Calculated properties

- ordered Ge<sub>0.25</sub>Si<sub>0.75</sub> (P-4m2), Rh substituting for Ge, an ordered alloy: HSE06 hybrid DFT Rh–Si nearest-neighbour bond length for charge 0 2.30 angstrom, off-center displacement of Rh (charge state 0) 0.07 angstrom, Rh–Si nearest-neighbour bond length for charge -1 2.29 angstrom, off-center displacement of Rh (charge state -1) 0.09 angstrom
- surface reaction Al(C2H5)3* + TiI4* → Al(C2H5)3I* + TiI3* on the Al-terminated γ-TiAl(110) surface: r2SCAN+rVV10//rev-vdW-DF2 (remark: the same calculation in rev-vdW-DF2 missed its lab check; the energy of spin polarization is rev-vdW-DF2's; an adsorbed state has a lower form, perhaps behind a barrier; a lower minimum lies just before the saddle; only an estimate, as no saddle converged; the slab's lower magnetic state isn't used; the top lies below the separated reactants or products) activation energy relative to the separately adsorbed reactants -0.70 eV
- tetragonal (P42/nmc) phase of ZrO<sub>2</sub> doped with Ba on 3.12% of cation sites, with 1.56% of the O sites vacant for charge compensation, clamped to the polar phase's (001) plane at 0% biaxial strain, in its own lowest orientation, one quasi-random Zr31BaO63 cell: HSE06 on r2SCAN+rVV10 geometries (remark: the same calculation in r2SCAN+rVV10 missed its lab check) energy relative to the polar o-phase (Pca2_1) film 33.6 meV per formula unit
- gas-phase dissociative ionization e⁻ + 1-C6H12 → nPr + allyl⁺ + 2 e⁻, parent molecule: 1-hexene, allyl: allyl radical: ωB97M-V//ωB97X-D3(BJ) reaction threshold energy from thermochemistry at 0 K 11.13 eV
- Ir (Fm-3m), randomly placed interstitial N atoms, 12.0 per 100 lattice sites: DFT (PBEsol) RMS atomic displacement from lattice sites 0.19 angstrom, largest principal strain against the perfect crystal at equal volume (in any cell, uncertain by up to 2 points) 0.5 %, mean coordination number (CN) of an interstitial with Ir atoms 4
- wurtzite AlN doped with 16.7% Lu on the cation sites, (0001) film at +3% biaxial strain, one quasi-random Al40Lu8N48 cell, single domain: r2SCAN+rVV10 (remark: not checked against measurements) elastic tensor component C<sub>11</sub> 297 GPa, elastic tensor component C<sub>12</sub> 111 GPa, elastic tensor component C<sub>13</sub> 114 GPa, elastic tensor component C<sub>33</sub> 228 GPa, elastic tensor component C<sub>44</sub> 118 GPa
- Ge(111), with one H on each top Ge atom, band of the symmetric Hf-Cl stretch of Cl bonded to Hf (one mode per cell) at the reacting site after the step Ge-H* + HfCl4 → Ge-HfCl3* + HCl, 1.2 nm² cell: r2SCAN+rVV10 (remark: the product may have lower forms) harmonic frequency 385 cm⁻¹
- the aqueous equilibrium [Ga(C2H3N3)(H2O)5]³⁺ + C2H3N3 ⇌ [Ga(C2H3N3)2(H2O)4]³⁺ + H2O, ligand, in any protonation state: 1,2,4-triazole: r2SCAN-D4/SMD//B3LYP-D4 with 12 explicit outer waters (remark: the same calculation in ωB97M-V/SMD missed its lab check; the method's mean absolute error on like measurements is 1.9 log units; a structure keeps a stray imaginary mode) base-10 logarithm of the binding constant K at 25 °C -2.6
- bare Mo(110), reaction [CHO2]* + MoCl5 → Cl* + [CHO2]MoCl4* at a full inhibitor layer of HCOOH (bound by HCOOH → CHO2* + ½ H2; 7.2 per nm²), 1.54 nm² cell: optB88-vdW//r2SCAN+rVV10 (remark: not checked against measurements) ΔE<sub>rxn</sub> (separated reactants → adsorbed products) -0.89 eV
- the reaction AlH(CH3)2I* + TiI3* → Al(CH3)2I* + TiHI3* on Al-terminated Al3Ti(110): harmonic transition-state theory on r2SCAN+rVV10//rev-vdW-DF2 (remark: the same calculation in rev-vdW-DF2 missed its lab check on barriers; an adsorbate has partly split; the saddle is only one stage's, and another may be higher; the barrier may be far too high, as the path may not begin at the reactant's lowest pose; DFT didn't follow the whole path) log10 of the reverse rate constant in s⁻¹ at 300 °C, per site at unit coverages 8.0
- non-crystalline InGaZnO<sub>4</sub>, O atom (bonded to 1 In, 1 Ga and 1 Zn; 3.84 Å from the defect) at interstitial H (charge -1; as a hydroxyl; nearest metals Ga at 2.4 Å, Ga at 2.5 Å, Ga at 2.7 Å, In at 2.8 Å and Ga at 2.9 Å): LAK on r2SCAN geometries (remark: such values missed their lab check; a learned potential made the glass; it may ionize in a larger cell; metals trap two of the electrons, and in HSE06 such forms are almost never as stable as charge +1) C_Q (e²qQ/h) of ¹⁷O 3.76 MHz
- gaseous Cu(OH)2, name: dihydroxocopper: ωB97M-V//ωB97X-D3(BJ) contribution of copper 3d atomic orbitals to the molecular orbital holding the excess electron in the relaxed anion 62 %, contribution of copper 4s atomic orbitals to the molecular orbital holding the excess electron in the relaxed anion 19 %, contribution of oxygen 2p atomic orbitals to the molecular orbital holding the excess electron in the relaxed anion 17 %, rms radius of the added electron's orbital at the anion equilibrium geometry 1.2 angstrom
- intact O<sub>2</sub> molecule in the interstitial space of amorphous In–Ga–Zn oxide (In/Ga/Zn = 1/1/4), charge -1, as a superoxide ion, with O bonded to Zn at 2.09 Å, and O bonded to Zn at 2.21 Å, In at 2.33 Å: r2SCAN meta-GGA (remark: a learned potential made the glass) interatomic distance in the O–O bond 1.326 angstrom, highest harmonic wavenumber of the defect with the host atoms frozen 1165 cm⁻¹, mean QTAIM charge of those O atoms -0.40 e
- AlN, C substituting for N, net spin 1 μB at charge +4 and 0 μB at charge +3: DD-r2SCAN (remark: it has rearranged away from the named sites; one charge is never the lowest (negative U); a lower electronic state was found; an unsure charge correction; such values missed their lab check) emission linewidth at 0 K for electron capture by the +4 charge state 0.57 eV
- reaction Ru(tmm)(CO)3* → Ru(CO)3* + tmm* on Al-terminated RuAl(100), tmm: trimethylenemethane: optB88-vdW//rev-vdW-DF2 (remark: this method puts whole depositions too far uphill) reaction energy with each species adsorbed separately -2.75 eV
- θ-Al2O3 (C2/m), vacancy of O next to interstitial H, charge -1, at a 3-fold site of O, Cs symmetry, atom: the defect's H, with 2 Al as neighbours: r2SCAN meta-GGA Al–H–Al valence angle 105 °
- layer of adsorbed C<sub>6</sub>H<sub>6</sub> on Si-terminated TiSi(210) (lattice parameters b < c < a), 1.95 nm² cell: rev-vdW-DF2 work function of the adsorbate-covered surface at 0.5 per nm² 4.28 eV, Δq<sub>Bader</sub> per adsorbate (mean, negative for electron gain) at 0.5 nm⁻² -0.03 e, work function of the adsorbate-covered surface at 1.0 per nm² 4.05 eV, Δq<sub>Bader</sub> per adsorbate (mean, negative for electron gain) at 1.0 nm⁻² -0.04 e, work function of the adsorbate-covered surface at 1.5 per nm² 3.88 eV, Δq<sub>Bader</sub> per adsorbate (mean, negative for electron gain) at 1.5 nm⁻² -0.05 e
- gas-phase reaction [Zn(NEt2)2]2 → 2 Zn(NEt2)2: a collision-limit estimate on PBE0-D3(BJ) (remark: not checked against measurements) log10 of the upper-bound first-order rate constant (s⁻¹) in the high-pressure limit at 200 °C 5.4, log10 of the upper-bound first-order rate constant (s⁻¹) in the high-pressure limit at 300 °C 7.9, log10 of the upper-bound first-order rate constant (s⁻¹) in the high-pressure limit at 400 °C 9.7
- α-cristobalite SiO<sub>2</sub>(101) slab with a surface F density of 4.9 atoms/nm², Cl atom (bonded to Al) of intact adsorbed AlMe2Cl, coverage 0.61 per nm²: HSE06 ΔSCF on r2SCAN+rVV10 geometries (remark: not checked against measurements) core-level Cl 2p3/2 binding-energy shift (relative to Cl bonded to Al in gaseous AlMe2Cl) -0.76 eV
- an As dangling bond (backed by one As, one Ga and one In) near the interface of Al2O3 on As-terminated In0.5Ga0.5As(001), 1.4 Å into the In0.5Ga0.5As from interface 2, the lower As-terminated (001) face of In0.5Ga0.5As against Al2O3, total charge 0, reaction: among the atoms of As• + HCl, a step that breaks As-H and forms As-H: HSE06 hybrid DFT (remark: one path at one site in one model; the dangling bond's spin starts on another atom; not checked against measurements) initial-state energy relative to the isolated neutral dangling bond and gas-phase HCl -0.71 eV, final-state energy relative to the isolated neutral dangling bond and gas-phase HCl -0.77 eV, reaction energy from isolated reactants to isolated products 1.98 eV
- free-standing (101) slab of tetragonal (P42/nmc) Hf<sub>0.5</sub>Zr<sub>0.5</sub>O<sub>2</sub> with 6 cation layers, indexed on a 3.6 × 3.6 × 5.2 Å cell, Hf and Zr in alternate planes, 1×2 cell, bare: PBEsol on r2SCAN+rVV10 geometries (remark: not checked against measurements) surface energy (mean of both faces) 1.2 J/m2, E<sub>rel</sub> (reference: bulk monoclinic P21/c) 385.9 meV per cation, energy of the parent bulk crystal relative to the bulk monoclinic (P21/c) phase 106.6 meV per cation, abs. face-to-face vacuum-level offset 0.04 eV
- interstitial H defect in the near-interface region of model 2 of the SiO<sub>2</sub>/Si(001) stack, 0.1 Å into the Si from interface 2, bonded to 2 Si at charge +1, bonded to 1 Si at charge -1: HSE06 hybrid DFT (remark: one site in one model; this method missed its lab check) a<sub>iso</sub> (29Si, atom with the most spin, q = 0) -154.8 MHz
- interstitially incorporated H<sub>2</sub> molecule in amorphous indium-zinc oxide (In:Zn molar ratio of 5:1), mean over sites beside voids, Fermi level at the conduction band minimum, against H2 gas: HSE06 hybrid DFT (remark: a learned potential made the glass; not checked against measurements) formation energy of intact H<sub>2</sub> in charge state 0 0.23 eV
- CSi (P6<sub>3</sub>mc), As_Si at the C-core 30° Shockley partial in the basal plane, 4H polytype, Burgers vector 1/3⟨1-100⟩, line along ⟨11-20⟩, glide plane (0001), core structure: glide set, with its core atoms paired along the line, one defect per 12.3 Å of line: dielectric-dependent r2SCAN hybrid on r2SCAN geometries (remark: the same calculation in r2SCAN missed its lab check in Si) dislocation binding energy of the defect with charge +1, positive if attractive 0.22 eV